Computed values

compound	system	functional	remark	nonlocal dispersion term of the adsorption energy [eV]
CoCp2 adsorbed on hydroxylated bixbyite In2O3(111), with 3.4 bridging OH per nm²	coverage 0.56 per nm², intact	r2SCAN+rVV10	the gap nearly closes, so it's sensitive to the cell and method	-0.54
Al(111) with adsorbed XeF$_2$ and no other surface species or termination layer	coverage 0.91 per nm², reacted: split into Xe (unbound) and 2 × F (on Al), 2 Xe-F bonds opened	r2SCAN+rVV10	-	-0.13